ZnCdSeTe(010) surface (space group #9), t_film = 17.2 Å by MS-PBEl => ionization energy 5.38 eV
Zn2SnGeAs4 (space group I-4) by SOGGA11 => volume 24.1 Å³/atom
Cu₅ZrSc₄ (space group #123), neutral Sc-on-Zr antisite, 40-atom host supercell, chemical potentials taken from the elemental phases by MS-B86bl (remark: doubtful: it includes the strain energy of another functional's geometry) => defect formation energy -0.30 eV
NiCN₂ (space group #63), N-site As, 1 of 16 replaced by vdW-DF2 (remark: doubtful: it includes the strain energy of another functional's geometry) => substitution energy 2.82 eV
Y₃Si (space group #62) by LDA => density of states within about 0.4 eV of the Fermi level 1.274 states/eV per atom
In5P4Sb (space group Cm), (010) surface, 8.5 Å film by HSE => ionization energy 5.46 eV
Zn₄Pt₅Sc(110) surface (space group #123), t_film = 8.2 Å by HSEsol (remark: doubtful) => density of states within about 0.2 eV of the Fermi level 0.372 states/eV per atom
Cu₆Pt₂Mn (space group #12) by r2SCAN+rVV10 (remark: not the ground state) => density of states within about 0.2 eV of the Fermi level 0.324 states/eV per atom, spin polarisation near the Fermi level -7.23 %, largest spin moment on one atom 3.979 μB
Li₆S₂Se(101) surface (space group #139), t_film = 15.8 Å by r²SCAN => calculated band gap 3.84 eV
Rh₇Nb₃ (space group #12) by SevenNet-0 (machine-learned potential) => lowest optical phonon at the zone centre (negative if imaginary) 54.95 cm⁻¹
TiWNb₂Si₄ (space group #25), W-site Mo, 1 of 4 replaced by GGA-PBEsol => density of states within about 0.4 eV of the Fermi level 0.531 states/eV per atom
AlFeCu₂O₄(10-10) surface (space group #164), t_film = 9.8 Å by HSE => net moment 0.62 μB/atom
SnCu₂ (space group #129), Sn-site Ga, 1 of 8 replaced by LDA => density of states within about 0.4 eV of the Fermi level 0.318 states/eV per atom
AlIn₅P₄As₂ (space group #6), neutral P-on-As antisite (next to 2 Al and 2 In), calculated in a cell of 24 atoms by r²SCAN => mean outward shift of the defect site's first shell of neighbours -0.056 Å, largest shift of a host atom 0.059 Å
Zn₂CdSSe₂ (space group #119) by SCAN+rVV10 (remark: doubtful: it includes the strain energy of another functional's geometry) => energy of formation -0.77 eV/atom
Nb2SiSSe (space group P3m1) by SCAN+rVV10 => density of states within about 0.4 eV of the Fermi level 0.399 states/eV per atom
AgHg2GaSeS3 (space group Cm) by PBE0-1/3 => calculated band gap 2.22 eV
InSeF (space group #12), freestanding sheet, thickness 1 layer by PET-MAD-S 1.6+D3(BJ) (machine-learned potential) => energy of formation -1.53 eV/atom
AuPdTi₆ (space group #200), neutral missing Pd atom, calculated in a cell of 32 atoms by optB88-vdW => density of states within about 0.4 eV of the Fermi level 1.266 states/eV per atom
Hf2Se3Te (space group C2/m), I substituting for Te, 1 in 4 by r2SCAN+D3(BJ) => density of states within about 0.4 eV of the Fermi level 0.244 states/eV per atom
Ga₂NiRuCa (space group #119) by MACE-MPA-0 (machine-learned potential) => shear modulus (Hill average) 27.46 GPa, Young's modulus (Hill average) 72.93 GPa, elastic constant C11 102.2 GPa, elastic constant C12 43.05 GPa, elastic constant C13 62.29 GPa, elastic constant C33 98.45 GPa
Ni₄Pt₅ (space group #12) by HISS => calculated band gap 0.00 eV
L12 AgCu3 (space group Pm-3m), (111) surface, 6.4 Å film by MS-B86bl (remark: doubtful: it includes the strain energy of another functional's geometry) => surface energy 1.24 J/m2
Ag₈Ni (space group #139) by EAM (force field) => lowest optical phonon at the zone centre (negative if imaginary) 85.40 cm⁻¹
V₂CS₂ (space group #164), neutral S-on-C antisite, calculated in a cell of 35 atoms by TM => density of states within about 0.4 eV of the Fermi level 0.443 states/eV per atom
RhFe₄Cr (space group #216), neutral missing Rh atom, calculated in a cell of 24 atoms by GGA-PBEsol (remark: doubtful) => density of states within about 0.4 eV of the Fermi level 0.994 states/eV per atom, spin polarisation near the Fermi level 2.18 %, net spin moment of the cell 21.27 μB, largest spin moment on one atom 2.262 μB
PbSiGe₆ (space group #82) by revTPSS => density of states within about 0.4 eV of the Fermi level 0.062 states/eV per atom
CuYF₆ (space group #148), neutral Y-on-Cu antisite, 32-atom host supercell, chemical potentials taken from the elemental phases by HSE (remark: doubtful: it includes the strain energy of another functional's geometry) => defect formation energy -10.15 eV
Sr2Cu2CoO2S2 (space group I4/mmm), (100) surface, 5.7 Å film by HSE12 => largest spin moment on one atom 2.574 μB
MnMgRb₂F₆ (space group #123), neutral native Mn interstitial, calculated in a cell of 30 atoms by r²SCAN (remark: not the ground state) => net spin moment of the cell 18 μB, largest spin moment on one atom 4.414 μB
α-VSr₂O₄(001) surface, t_film = 18.9 Å by rev-vdW-DF2 (remark: doubtful: differences from other cells or methods may come from unequal k-meshes, smearings or other settings) => largest spin moment on one atom 0.700 μB
Al₂NbHf₃C₂(11-20) surface (space group #156), t_film = 6.4 Å by MACE-MPA-0 (machine-learned potential) => surface energy 2.06 J/m2